Simulation summary

1. ordered Ge₀.₂Si₀.₈ (Imm2, No. 44): GGA-PBEsol CBM effective mass 0.27 m₀
2. CaAl₂Bi₂ (P6₃/mmc, No. 194): GGA-PBEsol ΔEf -0.2 eV per atom